First-principles data

| Formula | Symmetry | Case | Functional | Remark | Result | measured |
|---|---|---|---|---|---|---|
| Ba3SrTa2O9 | P63/m | Cl replacing O (5-fold site), 1-in-18 replacement | DFT (PBEsol) | - | theoretical maximum bandgap in the neighbourhood of the Fermi energy 3.338 eV; theoretical energy gap between occupied and unoccupied states 0.206 eV | - |
| FeRh2Pt | P4/mmm | - | hybrid DFT (HSE06) | - | D(E) averaged from about 0.4 eV below to about 0.4 eV above E_F 0.465 states/eV per atom; spin polarization P close to the Fermi level 14.41 %; largest single-site spin moment (m_max) 3.708 Bohr magnetons | - |
| ZrTe | P-6m2 | vanadium replacing Zr, 1-in-18 replacement | r2SCAN+rVV10 | - | ΔE_sub 2.20 eV | - |
| CuIn2 | I41/acd | neutral antisite Cu on the In sublattice (10-fold site), 24-atom host supercell, In-rich regime | r2SCAN+SOC | doubtful: it includes the strain energy of another functional's geometry | defect formation enthalpy ΔH_f 1.12 eV | - |
| Sn8Ge7Si | P1 | - | DFT (PBEsol) | doubtful | D(E) averaged from about 0.4 eV below to about 0.4 eV above E_F 0.138 states/eV per atom | - |
| Co | P6/mmm | (0001) surface plane, 4.0-Å-thick slab | hybrid DFT (HSE06) | doubtful: the run may have ended in a false, metastable or unconverged electronic or spin state | work function 5.21 eV | Co (P63/mmc): work function 5.2 eV (single crystal, (0001) face, angle-resolved photoemission) |
| Ca3YNi8 | Cm | neutral Y-on-Ca antisite (next to 3 Ca, 12 Ni and 1 Y), 36-atom cell | DFT (r2SCAN) | - | mean outward displacement of first-shell atoms from the defect site -0.013 Å; largest atomic shift in the host crystal 0.059 Å | - |
| InAl5Sb2As4 | Pm | - | DFT (PBEsol) | - | E_form -0.26 eV atom⁻¹ | - |